Formula & Space group & Case & Theory & Remark & Result \\
\hline
AuAl2 & Fm-3m & Mo migration by the vacancy mechanism, on Al's site, paired with a vacancy of Al & r²SCAN & - & net atomic charge of Mo from Bader analysis, lowest-energy state -0.84 e; magnetic moment of Mo in the lowest-energy state 0.19 μB; ground-state relaxation volume -0.5 Å³; shortest Mo–Al interatomic distance in the most stable configuration 2.65 angstrom; shortest Mo–Au interatomic distance in the most stable configuration 2.96 angstrom \\
2H-MoS2 & P63/mmc & Se on S's site next to interstitial H, 2H polytype, at the measured lattice, charge +1 & r²SCAN & - & Bader charge of one Mo atom 5.6 Å from the defect center 1.25 e \\
clean InP(110) surface & - & Mo atom (bonded to 2 O and 2 Cl, and to P of the surface) of intact adsorbed MoO2Cl2, surface concentration Γ = 0.68 nm⁻² & r²SCAN on r²SCAN+rVV10 geometries & less sure, as electrons probably drifted into a level that the hole pulls down & Bader charge on Mo in the core-hole state, including the charge of the hole 1.89 e; ΔN$_{Bader}$ of the adsorbate (core-hole state minus ground state, overestimates charge transfer) 0.83 \\
hexagonal B$_{2}$Ta & P6/mmm & vacancy-mediated migration of molybdenum, replacing tantalum, with a tantalum-site vacancy as its partner & r²SCAN & - & net Bader charge of the Mo atom in the transition state 0.72 e; transition-state molybdenum magnetic moment 0 μB; relaxation volume ΔV$_{rel}$ at the transition state 3.2 Å³; d$_{min}$(Mo-B) at the TS 2.22 angstrom; d$_{min}$(Mo-Ta) at the TS 2.56 angstrom \\
monoclinic HfO$_{2}$(010) sandwiched between Mo(110) electrodes with 5.6 additional O atoms/nm² & - & Mo atom (bonded to 1 H at 1.85 Å and 10 Mo at 2.60 to 3.18 Å; bonded to the added H; in the electrode's outer plane) at H on O's site (1.8 Å into the monoclinic HfO2(010) from the electrode's outer plane) in a stack & r²SCAN & one small model of the interface & Bader charge on Mo in the ground state 0.10 e \\